DFT results

When the In–vacancy pair (VGe–InGe) in Ge (at the measured lattice, charge -2, spin 1/2, about C2h symmetry, nucleus: Ge with 4 Ge at 2.45 to 2.49 Å, 4.61 Å from the atom with the most spin, mean of 2 alike) is calculated with r2SCAN on HSE06 geometries (remark: probably depends on the cell's size; sensitive to the k-mesh), the N↑ − N↓ in the atom's Voronoi cell is -0.001 electrons.

When the band of the symmetric C-H stretch of CH3 bonded to three Ru (one mode per cell) at the reacting site after the step NMe2* → NMe* + CH3* (earlier: NMe2 is adsorbed alone) on clean Ru(0001) (1.0 nm² cell) is calculated with r2SCAN+rVV10 (remark: such values missed their lab check in r2SCAN+rVV10; the product may have lower forms), the wave number (harmonic) is 2775 cm^-1, the Morse-corrected vibrational frequency is 2629 cm^-1 and the harmonic vibrational frequency upon H-to-D isotopic substitution is 1990 cm^-1.